Calculated properties

We ran r²SCAN on an O atom (bonded to 3 Ga; 2.89 Å from the defect) at an O vacancy holding one H (charge +1; as H on metal; the missing O was bonded to 2 Ga and 1 Zn; nearest metals Ga at 1.7 Å, Ga at 2.2 Å, Zn at 2.7 Å, Ga at 2.9 Å and Ga at 3.5 Å) in amorphous In-Ga-Zn-O (In:Ga:Zn = 1:4:1) (remark: not checked against measurements; a learned potential made the glass; without the cell's charged background, about 0.2 eV higher per unit of positive charge; with the core hole its sign may differ) and found that its O 1s binding energy shift in the initial-state approximation, relative to the O mean in the pristine film is 0.59 eV and its ΔE_B(O 1s, initial state) with respect to the same site in the defect-free cell is 0.15 eV.
We ran r²SCAN on an O atom (bonded to 3 In and 1 Ga; 2.85 Å from the defect) at an O vacancy holding one H (charge +1; as H on metal; the missing O was bonded to 1 In and 2 Ga; nearest metals Ga at 1.8 Å, Ga at 2.0 Å, In at 2.6 Å, In at 3.3 Å and In at 3.3 Å) in amorphous ternary oxide containing indium and gallium in a mole ratio of 2 to 1 (remark: not checked against measurements; a learned potential made the glass; without the cell's charged background, about 0.2 eV higher per unit of positive charge; with the core hole its sign may differ) and found that its O 1s binding energy shift in the initial-state approximation, relative to the O mean in the pristine film is 0.42 eV and its ΔE_B(O 1s, initial state) with respect to the same site in the defect-free cell is 0.17 eV.
We ran r²SCAN on an O atom (bonded to 2 Ga and 1 Zn; 3.37 Å from the defect) at interstitial H (charge -1; as a hydroxyl; nearest metals Ga at 2.3 Å, Zn at 2.4 Å, Zn at 2.5 Å, Zn at 2.6 Å and In at 2.6 Å) in InGaZnO4 (amorphous, quench rate = 3 K/ps) (remark: not checked against measurements; a learned potential made the glass; it may ionize in a larger cell; metals trap two of the electrons, and in HSE06 such forms are almost never as stable as charge +1; without the cell's charged background, about 0.2 eV higher per unit of positive charge; with the core hole its sign may differ) and found that its O 1s binding energy shift in the initial-state approximation, relative to the O mean in the pristine film is 0.28 eV and its ΔE_B(O 1s, initial state) with respect to the same site in the defect-free cell is 0.18 eV.
When an O atom (bonded to 1 In and 3 Zn; 3.85 Å from the defect) at interstitial H (charge +1; as a hydroxyl; nearest metals Zn at 2.4 Å, In at 2.6 Å, Zn at 2.7 Å, In at 2.7 Å and In at 2.8 Å) in amorphous ternary oxide containing indium and zinc in a mole ratio of 5 to 1 is calculated with r²SCAN (remark: not checked against measurements; a learned potential made the glass; without the cell's charged background, about 0.2 eV higher per unit of positive charge; with the core hole its sign may differ), the O 1s binding energy shift in the initial-state approximation, relative to the O mean in the pristine film is 0.38 eV and the ΔE_B(O 1s, initial state) with respect to the same site in the defect-free cell is 0.11 eV.
We ran r²SCAN on an O atom (bonded to 1 In and 3 Ga; 3.19 Å from the defect) at an O vacancy (charge 0; the missing O was bonded to 3 Ga; nearest metals Ga at 1.5 Å, Ga at 2.0 Å, Ga at 2.1 Å, In at 3.5 Å and Ga at 3.7 Å) in amorphous In-Ga oxide (In:Ga = 1:5) (remark: not checked against measurements; a learned potential made the glass; with the core hole its sign may differ) and found that its O 1s binding energy shift in the initial-state approximation, relative to the O mean in the pristine film is 0.47 eV and its ΔE_B(O 1s, initial state) with respect to the same site in the defect-free cell is -0.06 eV.
When an O atom (bonded to 1 In and 3 Zn; 3.95 Å from the defect) at an O vacancy with one H 2.9 Å away (charge -1; as H on metal; the missing O was bonded to 1 In and 3 Zn; the metals nearest to the vacant site are Zn at 1.5 Å, Zn at 1.6 Å, Zn at 1.9 Å, In at 2.7 Å and In at 2.9 Å) in amorphous ternary oxide containing indium and zinc in a mole ratio of 1 to 2 is calculated with r²SCAN (remark: not checked against measurements; a learned potential made the glass; metals trap two of the electrons, and in HSE06 such forms are almost never as stable as charge +1; without the cell's charged background, about 0.2 eV higher per unit of positive charge; with the core hole its sign may differ), the O 1s binding energy shift in the initial-state approximation, relative to the O mean in the pristine film is -0.11 eV and the ΔE_B(O 1s, initial state) with respect to the same site in the defect-free cell is -0.29 eV.
When an O atom (bonded to 3 In and 1 Ga; 3.98 Å from the defect) at interstitial H (charge -1; as H on metal; nearest metals Ga at 1.8 Å, In at 2.0 Å, In at 2.7 Å, Ga at 3.2 Å and In at 3.4 Å) in amorphous ternary oxide containing indium and gallium in a mole ratio of 1 to 2 is calculated with r²SCAN (remark: not checked against measurements; a learned potential made the glass; usually not the lowest form at this charge; without the cell's charged background, about 0.2 eV higher per unit of positive charge; with the core hole its sign may differ), the O 1s binding energy shift in the initial-state approximation, relative to the O mean in the pristine film is -0.30 eV and the ΔE_B(O 1s, initial state) with respect to the same site in the defect-free cell is -0.12 eV.